According to r²SCAN, Mn4Cr3Se8 [R-3m] has a zz component of the Cr electric-field-gradient tensor in its principal axis system of -1.44 ×10²¹ V/m², a η of the EFG at Cr of 0.05, a size of the Cr NMR quadrupolar coupling CQ of 5.22 MHz and a highest-frequency Cr NQR line of 2.61 MHz.

According to r²SCAN, Ni14AlSi [P4/mmm] has a zz component of the Al electric-field-gradient tensor in its principal axis system of -0.16 ×10²¹ V/m², a η of the EFG at Al of 0.00, a size of the Al NMR quadrupolar coupling CQ of 0.575 MHz, a highest-frequency Al NQR line of 0.172 MHz, a zz component of the Si electric-field-gradient tensor in its principal axis system of -0.37 ×10²¹ V/m² and a η of the EFG at Si of 0.00.

According to r²SCAN, gamma′-Ni3Al [Pm-3m] has a zz component of the Ni electric-field-gradient tensor in its principal axis system of -1.58 ×10²¹ V/m², a η of the EFG at Ni of 0.00, a size of the Ni NMR quadrupolar coupling CQ of 6.21 MHz, a highest-frequency Ni NQR line of 3.10 MHz and a zz component of the Al electric-field-gradient tensor in its principal axis system of 0.00 ×10²¹ V/m².

According to r²SCAN, LaNi8P2 [C2/m] has a zz component of the La electric-field-gradient tensor in its principal axis system of -5.59 ×10²¹ V/m², a η of the EFG at La of 0.40, a size of the La NMR quadrupolar coupling CQ of 27.8 MHz, a highest-frequency La NQR line of 5.87 MHz, a zz component of the P electric-field-gradient tensor in its principal axis system of -1.80 ×10²¹ V/m² and a η of the EFG at P of 0.22.

At the r²SCAN level, AgIn(SeO3)2 [Pnma] shows a zz component of the Ag electric-field-gradient tensor in its principal axis system of 3.13 ×10²¹ V/m², a η of the EFG at Ag of 0.32, a zz component of the In electric-field-gradient tensor in its principal axis system of -3.09 ×10²¹ V/m², a η of the EFG at In of 0.38, a size of the In NMR quadrupolar coupling CQ of 57.7 MHz and a highest-frequency In NQR line of 9.51 MHz.

According to r²SCAN, YMgSn2 [P4/mmm] has a zz component of the Y electric-field-gradient tensor in its principal axis system of -1.04 ×10²¹ V/m², a η of the EFG at Y of 0.00, a zz component of the Mg electric-field-gradient tensor in its principal axis system of 0.70 ×10²¹ V/m², a η of the EFG at Mg of 0.00, a size of the Mg NMR quadrupolar coupling CQ of 3.35 MHz and a highest-frequency Mg NQR line of 1.01 MHz.

According to r2SCAN+rVV10, AgMnP2S6 [C2] has a zz component of the P electric-field-gradient tensor in its principal axis system of 1.09 ×10²¹ V/m² and a η of the EFG at P of 0.95.

At the r2SCAN+rVV10 level, Cu2Cd3Br8 [C2/m] shows a zz component of the Cu electric-field-gradient tensor in its principal axis system of 9.05 ×10²¹ V/m², a η of the EFG at Cu of 0.00, a size of the Cu NMR quadrupolar coupling CQ of 48.1 MHz and a highest-frequency Cu NQR line of 24.1 MHz.

According to r²SCAN, KPbPO4 [Pnma] has a zz component of the K electric-field-gradient tensor in its principal axis system of 1.38 ×10²¹ V/m², a η of the EFG at K of 0.54, a size of the K NMR quadrupolar coupling CQ of 2.01 MHz, a highest-frequency K NQR line of 1.05 MHz, a zz component of the Pb electric-field-gradient tensor in its principal axis system of -13.1 ×10²¹ V/m² and a η of the EFG at Pb of 0.88.

According to r²SCAN, SrRh2Sn2 [I4/mmm] has a zz component of the Sn electric-field-gradient tensor in its principal axis system of 8.32 ×10²¹ V/m² and a η of the EFG at Sn of 0.00.

According to r²SCAN, NaAmW2O8 [I-4] has a zz component of the Na electric-field-gradient tensor in its principal axis system of -0.33 ×10²¹ V/m², a η of the EFG at Na of 0.00, a size of the Na NMR quadrupolar coupling CQ of 0.821 MHz and a highest-frequency Na NQR line of 0.411 MHz.

At the r²SCAN level, SrMg5Ni2 [Immm] shows a zz component of the Sr electric-field-gradient tensor in its principal axis system of 5.55 ×10²¹ V/m², a η of the EFG at Sr of 0.09, a size of the Sr NMR quadrupolar coupling CQ of 40.9 MHz, a highest-frequency Sr NQR line of 6.81 MHz, a zz component of the Ni electric-field-gradient tensor in its principal axis system of 0.44 ×10²¹ V/m² and a η of the EFG at Ni of 0.31.